compound  space group  method  theoretical band-gap energy [eV]
CaAl2GeO6  P-1  HSE06 hybrid DFT  5.70
Ag47TlS24  Pm  r²SCANh  1.77
GaKAs2O7  P-1  HSE06 hybrid DFT  5.06
Cr2AgF7  Imma  r2SCAN meta-GGA  1.18